[r²SCAN] ordered BeGe0.5Si0.5As2 (I-4), T/K = 600: lattice thermal conductivity along the a axis = 26 W m⁻¹ K⁻¹, lattice thermal conductivity along [010] = 26 W m⁻¹ K⁻¹, c-axis phonon thermal conductivity k_ph = 25 W m⁻¹ K⁻¹
[r²SCAN+U] Ba3CaFe2O9 (P63/mmc), T/K = 300: lattice thermal conductivity along the a axis = 2.5 W m⁻¹ K⁻¹, lattice thermal conductivity along [010] = 2.5 W m⁻¹ K⁻¹, c-axis phonon thermal conductivity k_ph = 2.8 W m⁻¹ K⁻¹
[r²SCAN] YBiO3 (Pnma), T/K = 600: lattice thermal conductivity along the a axis = 2.4 W m⁻¹ K⁻¹, lattice thermal conductivity along [010] = 2.4 W m⁻¹ K⁻¹, c-axis phonon thermal conductivity k_ph = 2.7 W m⁻¹ K⁻¹
[r²SCAN] Ga2GeS (I-42d), T/K = 600: lattice component of thermal conductivity (κ_l) = 4.3 W m⁻¹ K⁻¹, lattice thermal conductivity without isotope scattering = 4.3 W m⁻¹ K⁻¹, lattice contribution to the thermal conductivity with 100 nm grains = 2.8 W m⁻¹ K⁻¹, thermal diffusivity α (lattice only) = 2.3 mm²/s, C_V = 1.84 MJ/(m³ K), heat-capacity-weighted relative anharmonic linewidth (% of phonon frequency) = 3.6
[r²SCAN+rVV10] SiTeS (P21/c), T/K = 600: lattice thermal conductivity along the a axis = 0.51 W m⁻¹ K⁻¹, lattice thermal conductivity along [010] = 0.84 W m⁻¹ K⁻¹, c-axis phonon thermal conductivity k_ph = 1.5 W m⁻¹ K⁻¹
[r²SCAN] orthorhombic-I HfO2 (Pbca), T/K = 600: lattice thermal conductivity along the a axis = 7.4 W m⁻¹ K⁻¹, lattice thermal conductivity along [010] = 6.3 W m⁻¹ K⁻¹, c-axis phonon thermal conductivity k_ph = 7.1 W m⁻¹ K⁻¹
[r²SCAN+rVV10] NbOI2 (C2), T/K = 300: lattice component of thermal conductivity (κ_l) = 10 W m⁻¹ K⁻¹, lattice thermal conductivity without isotope scattering = 10 W m⁻¹ K⁻¹, lattice contribution to the thermal conductivity with 100 nm grains = 7.1 W m⁻¹ K⁻¹, thermal diffusivity α (lattice only) = 7.3 mm²/s, C_V = 1.38 MJ/(m³ K), heat-capacity-weighted relative anharmonic linewidth (% of phonon frequency) = 1.3
[r²SCAN] SrSm2Al2O7 (I4/mmm), at 300 K: lattice component of thermal conductivity (κ_l) = 7.0 W m⁻¹ K⁻¹, lattice thermal conductivity without isotope scattering = 7.0 W m⁻¹ K⁻¹, lattice contribution to the thermal conductivity with 100 nm grains = 5.2 W m⁻¹ K⁻¹, thermal diffusivity α (lattice only) = 2.5 mm²/s, C_V = 2.76 MJ/(m³ K), heat-capacity-weighted relative anharmonic linewidth (% of phonon frequency) = 2.6
[r²SCAN] benitoite-type BaTiSi3O9, T/K = 300: lattice thermal conductivity along the a axis = 2.5 W m⁻¹ K⁻¹, lattice thermal conductivity along [010] = 2.5 W m⁻¹ K⁻¹, c-axis phonon thermal conductivity k_ph = 4.4 W m⁻¹ K⁻¹
[r²SCAN] ScIn(PO4)2 (I-4m2), T/K = 300: lattice component of thermal conductivity (κ_l) = 9.5 W m⁻¹ K⁻¹, lattice thermal conductivity without isotope scattering = 9.5 W m⁻¹ K⁻¹, lattice contribution to the thermal conductivity with 100 nm grains = 6.7 W m⁻¹ K⁻¹, thermal diffusivity α (lattice only) = 3.8 mm²/s, C_V = 2.53 MJ/(m³ K), heat-capacity-weighted relative anharmonic linewidth (% of phonon frequency) = 1.4
[r²SCAN] Ba3MgSi2O8 (P-3), T/K = 300: lattice thermal conductivity along the a axis = 0.99 W m⁻¹ K⁻¹, lattice thermal conductivity along [010] = 0.99 W m⁻¹ K⁻¹, c-axis phonon thermal conductivity k_ph = 1.1 W m⁻¹ K⁻¹
[r²SCAN+rVV10] CsSmMnSe3 (Cmcm), at 300 K: lattice thermal conductivity along the a axis = 2.3 W m⁻¹ K⁻¹, lattice thermal conductivity along [010] = 0.66 W m⁻¹ K⁻¹, c-axis phonon thermal conductivity k_ph = 1.3 W m⁻¹ K⁻¹
[r²SCAN+U] FeVAsO6 (P42nm), T/K = 300: lattice component of thermal conductivity (κ_l) = 13 W m⁻¹ K⁻¹, lattice thermal conductivity without isotope scattering = 13 W m⁻¹ K⁻¹, lattice contribution to the thermal conductivity with 100 nm grains = 8.4 W m⁻¹ K⁻¹, thermal diffusivity α (lattice only) = 4.4 mm²/s, C_V = 3.03 MJ/(m³ K), heat-capacity-weighted relative anharmonic linewidth (% of phonon frequency) = 1.6
[r²SCAN] FePSe (P21/c), at 600 K: lattice component of thermal conductivity (κ_l) = 14 W m⁻¹ K⁻¹, lattice thermal conductivity without isotope scattering = 15 W m⁻¹ K⁻¹, lattice contribution to the thermal conductivity with 100 nm grains = 9.9 W m⁻¹ K⁻¹, thermal diffusivity α (lattice only) = 5.2 mm²/s, C_V = 2.76 MJ/(m³ K), heat-capacity-weighted relative anharmonic linewidth (% of phonon frequency) = 0.50
[r²SCAN] Nd3GaO6 (Cmc21), T/K = 600: lattice thermal conductivity along the a axis = 2.4 W m⁻¹ K⁻¹, lattice thermal conductivity along [010] = 2.1 W m⁻¹ K⁻¹, c-axis phonon thermal conductivity k_ph = 3.0 W m⁻¹ K⁻¹
[r²SCAN+U] ZnNiTiO4 (Imma), at 300 K: lattice thermal conductivity along the a axis = 11 W m⁻¹ K⁻¹, lattice thermal conductivity along [010] = 15 W m⁻¹ K⁻¹, c-axis phonon thermal conductivity k_ph = 9.4 W m⁻¹ K⁻¹